crystal, symmetry, system, theory, remark, result
the reaction MoF4* → MoF3* + F* on Si-terminated Mo5Si3(110), -, -, rev-vdW-DF2, this method puts whole depositions too far uphill, reaction energy (each species adsorbed separately) -0.81 eV
TiN, Fm-3m, "free-standing 0.98 nm diameter [110] nanowire, 24 atoms per repeat, as Ti12N12", r2SCAN, -, share of the bulk's bonds lost in the ideal cut (bonds of up to 2.54 Å) 21 %; share of undercoordinated atoms in the ideal cut 58 %
bare a-HfO₂, -, "top Hf atom (originally bonded to 5 O) carrying 3 CF3COO (the surface has 3 H on its O atoms), surface area of 1.19 nm² per cell", r2SCAN+rVV10, a state may be metastable; one patch of a glass that a learned potential made, Bader charge of the Hf atom 2.77 e; total Bader charge of the ligands -2.33 e; outward displacement of the Hf atom 0.54 Å; length of the Hf atom's shortest bond to the surface 2.00 Å; number of the Hf atom's remaining bonds to the surface 5
amorphous gallium-zinc oxide (2:1 Ga:Zn), -, "O atom (bonded to 3 Ga; 3.06 Å from the defect) at an O vacancy (charge 0; the missing O was bonded to 3 Ga; nearest metals Ga at 1.4 Å, Ga at 1.6 Å, Ga at 2.3 Å, Zn at 3.2 Å and Ga at 3.3 Å)", HSE06 on r2SCAN geometries, such values missed their lab check; a learned potential made the glass, quadrupole coupling C_Q of ¹⁷O 6.63 MHz
Y4Co3Ga16, P4/mmm, r2SCAN structure, r2SCAN with spin–orbit coupling, -, mean Fermi velocity 5.95 ×10⁵ m/s
silicon (Si), -, "vacancy adjacent to a F interstitial defect, charge -1, spin 1, about C3v symmetry, nucleus: Si with 3 Si at 2.33 to 2.36 Å, with the most spin, mean of 3 alike", r2SCAN on HSE06 geometries, -, net spin on the atom (in its Voronoi cell) 0.365 electrons
the reactant complex of the gas-phase reaction MoO2Br2 + SiH(OSiH3)3 → MoO2(Si(OSiH3)3)Br + HBr, -, singlet; second reactant: a molecular model of a hydride; surface modeled: silica, ωB97X-D3(BJ), -, H-Br distance (bond that the reaction forms) 4.17 Å; H-Br Mayer bond order (bond that the reaction forms) 0.00
transition state of the gas-phase oxygen transfer Pt(CH3)2 + N2O → PtO(CH3)2 + N2, -, on the singlet surface, ωB97X-D3(BJ), -, magnitude of the imaginary frequency 824 cm-1; Pt-N distance (additional bond between the two reactants) 3.13 Å; Pt-N Mayer bond order (additional bond between the two reactants) 0.14; total Hirshfeld charge on the first reactant's atoms 0.06 e
polar dissociation of an isolated InH₂Cl molecule to InHCl⁺ and H⁻ by electron impact, -, -, PBE0-D3(BJ)//ωB97X-D3(BJ), not checked against measurements, thermochemical threshold energy at 0 K 9.61 eV
rock salt AlN with Mg on 8.33% of the cation sites and O on 8.33% of the anion sites, -, "stress-free, one quasi-random Al44Mg4N44O4 cell", r2SCAN, not checked against measurements, lattice constant a 4.056 Å
ClF₃ adsorbed on an α-cristobalite SiO₂(101) slab carrying 4.9 Si-CH₃ per nm², -, "coverage 0.61 per nm², reacted: split into FCl (unbound), CH3F (with CH3 from the surface, unbound) and F (on Si), 2 Cl-F bonds opened", RPBE-D3//r2SCAN+rVV10, not checked against measurements; other products may be lower, reactive adsorption energy from the gas (negative if exothermic) -4.60 eV
gaseous SnMe2Br2, -, name: dibromodimethyltin, ωB97M-V//ωB97X-D3(BJ), not checked against measurements, vertical ionization energy 10.06 eV; adiabatic ionization energy 9.41 eV; adiabatic electron affinity 1.33 eV; anion vertical detachment energy 2.86 eV
bare (110) face of tungsten, -, "bis(ethylbenzene)molybdenum adsorbed on a full inhibitor layer of butanethiol (bound by BuSH → C4H9* + S* + ½ H2; 2.7 per nm²), less one molecule per cell,, A = 1.48 nm² per cell", r2SCAN+rVV10, -, shortest distance from the molecule's C to the surface's W 3.47 Å; height of the precursor's Mo above the undisturbed layer's top heavy atom 1.2 Å; net Bader charge of the adsorbed molecule 0.17 e
isolated neutral F–Re atom pair, -, "lowest electronic state found, head-on collision, vs. center-of-mass energy", scalar-relativistic ωB97M-V, not checked against measurements, distance of closest approach (at 300 eV) 0.696 Å; distance of closest approach (at 1000 eV) 0.4977 Å; distance of closest approach (at 3000 eV) 0.3397 Å
"uncovered Ru(0001) compared with a SiOCH surrogate, methylated amorphous SiO₂ carrying 2.8 Si-bound CH₃ and 1.4 OH per nm²", -, "initial uptake of tricarbonyl(2,3-dimethylbutadiene)ruthenium after the inhibitor acetylacetone (enol) (100 Pa; a full layer wherever it stays), at 10 Pa precursor", transition-state theory on rev-vdW-DF2//r2SCAN+rVV10 (no better than guessing on published processes), "this method missed its lab check on sticking probabilities; first steps on ideal surfaces, not a film's selectivity; one patch of a glass that a learned potential made; the slab may have a lower form; this approach missed its lab check on selectivity; uptake on Ru(0001) may be too high; uptake on SiOCH may be too low", log10 of the uptake rate on Ru(0001) over that on SiOCH (150 °C) -6.5
non-crystalline Al₂SiO₅, -, "one N2 molecule, at the transition state in one cell's bottleneck window, ringed by 3 aluminum, 3 silicon and 6 oxygen atoms, centered 1.95 Å from the nearest atom of the unperturbed matrix, closest approach 2.25 Å between nitrogen and oxygen", r2SCAN+rVV10, "a learned potential made the glass; bonds of the glass change; the top is approximate, as no saddle converged", harmonic wavenumber of the guest with the glass held still (highest mode) 2420 cm-1; harmonic wavenumber of the guest with the glass held still (2nd highest mode) 380 cm-1; harmonic wavenumber of the guest with the glass held still (3rd highest mode) 320 cm-1; harmonic wavenumber of the guest with the glass held still (4th highest mode) 310 cm-1; harmonic wavenumber of the guest with the glass held still (5th highest mode) 240 cm-1
a-InGaZnO (In:Ga:Zn = 1:2:1), -, "O atom (neighbours Ga at 1.82 Å (which has 3 O), Zn at 1.88 Å (4 O), Zn at 2.06 Å (4 O); 3.15 Å from the defect) at an O vacancy (charge +1; the missing O was bonded to 1 In, 2 Ga and 1 Zn; nearest metals Ga at 1.9 Å, Zn at 2.0 Å, In at 2.3 Å, Ga at 2.5 Å and Ga at 3.1 Å)", LAK on r2SCAN geometries, a learned potential made the glass; this form is never the stable one in HSE06, net s spin on the atom (in its PAW sphere) 0.003 electrons; net p spin on the atom (in its PAW sphere) 0.060 electrons
reaction Al(CH₃)₃* + ScI₃* → Al(CH₃)₃I* + ScI₂* on the Al/Sc-terminated Al₃Sc(111) surface, -, -, harmonic transition-state theory on optB88-vdW//rev-vdW-DF2, "the same calculation in rev-vdW-DF2 missed its lab check on barriers; an adsorbate has partly split; the saddle is only one stage's, and another may be higher; a lower minimum than the products' lies just after the saddle; DFT didn't follow the whole path", "log10 of the backward rate constant in s⁻¹ (300 °C, per site at unit coverages) 13.1"
CF₂ on NH₂/OH/NH-terminated amorphous Si₂N₂O (1.7/3.4/3.4 groups per nm²), -, "coverage 0.85 per nm², reacted: its C on 1 N and 1 Si, inserted into a surface bond, and in the surface 1 Si-N bond opened", HSE06-D3//r2SCAN+rVV10, "not checked against measurements; one small patch, and a learned potential made the glass; the surface is metastable, as it has a lower form; other products may be lower", reactive adsorption energy from the gas (negative if exothermic) -2.40 eV
gas-phase dissociative electron attachment e⁻ + MnMe(CO) → Mn(CO) + CH3⁻, -, -, PBE0-D3(BJ)//ωB97X-D3(BJ), "not checked against measurements; a structure keeps a stray imaginary mode; a ligand is only loosely held, with no true bond", thermochemical threshold energy at 0 K 2.52 eV
S_Pt defect in a free-standing 1T-PtS₂ monolayer, -, -, r2SCAN+rVV10 with spin–orbit coupling, such values missed their lab check, transition level above valence band (0/-1) 2.27 eV; transition level below conduction band (0/-1) -0.26 eV; transition level relative to the vacuum level (0/-1) -4.33 eV
isolated neutral Mn–In atom pair, -, "lowest potential curve found, separated-atom asymptote set to zero", scalar-relativistic Hartree-Fock, not checked against measurements, interaction energy (2.2 Å apart) 1.985 eV; interaction energy (2.4 Å apart) 0.903 eV; interaction energy (2.6 Å apart) 0.274 eV
melt-quenched amorphous InGaZnO₄ (quench rate 3 K/ps), -, "Zn atom (with a share of the trapped electrons; neighbours O at 1.95, 1.95 and 2.04 Å; nearest metal Zn at 2.51 Å; 1.44 Å from the defect) at an O vacancy (charge 0; the missing O was bonded to 1 In, 1 Ga and 2 Zn; nearest metals Zn at 1.4 Å, Zn at 1.7 Å, In at 2.3 Å, Ga at 2.7 Å and Ga at 3.1 Å)", HSE06 ΔSCF on r2SCAN geometries, not checked against measurements; a learned potential made the glass; includes a lasting rearrangement of the glass, core-level Zn 2p binding-energy shift (relative to its element's mean in the defect-free film) -0.34 eV
"lone Hf adatom on a suspended 1H-MoS₂ sheet, one layer thick, with a 21.8° tilt boundary of pentagons and heptagons with Mo-Mo bonds", -, at the relaxed adatom position, r2SCAN+rVV10, -, Bader charge of Hf 1.57 e; Hirshfeld moment of Hf 0.41 μB; net spin moment 2 μB; shortest Hf-S distance 2.40 Å; shortest Hf-Mo distance 2.67 Å